HSE06 predicts that Cd substituting for Si in Fe5B2Si (I4/mcm) (1 in 4) has an electronic density of states near the Fermi level (within about 0.4 eV) of 0.258 states/eV per atom, a near-EF spin polarization of -20.32 %, a net magnetic moment of the simulation cell (spin only) of 53.39 μB and a largest local magnetic moment (spin contribution) of 2.955 μB.
r²SCAN predicts that ZnPtSr (P-6m2) has a volume of 24 Å³ per atom.
r²SCAN predicts that Sn2Pd9Pt (P4/mmm) has a lattice parameter along the a axis of 4.001 Å and a lattice parameter c of 11.74 Å.
r²SCAN gives the point defect Pt_Pd (next to 3 La and 6 Zn) in Zn4Pd4La3 (C2/m) (substituted fraction x = 1/12) a substitutional energy of -0.6 eV.